Calculated properties

Within ωB97M(2)//PBE0-D3(BJ), the gas-phase reaction TaMe5 + H2S → TaMe4(SH) + CH4 (remark: not checked against measurements; the barrier from the reactants' complex may be much higher) is found to have an apparent enthalpy barrier of the single step at 298 K, relative to infinitely separated reactants of 21.2 kJ mol⁻¹.

the formation of CoHCl(CO)2(NO) from Co(CO)2(NO) and HCl by gas-phase oxidative addition was studied in PBE0-D3(BJ)//ωB97X-D3(BJ) (remark: the same calculation in ωB97M-V missed its lab check on activation energies; spin-contaminated), where its activation enthalpy at 298 K relative to the separated reactants on the singlet surface equals 14.5 kJ mol⁻¹.

Within r²SCAN-D4//ωB97X-D3(BJ), the gas-phase ligand exchange Zn(CH3)2 + Si2H6 → ZnH(CH3) + CH3SiH2SiH3 (remark: not checked against measurements) is found to have an activation enthalpy at 298 K relative to the separated reactants on the singlet surface of 126.8 kJ mol⁻¹.

the gas-phase reaction Se(SiMe3)2 + H2O → Se(SiMe3)(OH) + SiHMe3 was studied in CCSD(T)//PBE0-D3(BJ) (remark: not checked against measurements; the barrier from the reactants' complex may be much higher), where its apparent enthalpy barrier of the single step at 298 K, relative to infinitely separated reactants equals 401.8 kJ mol⁻¹.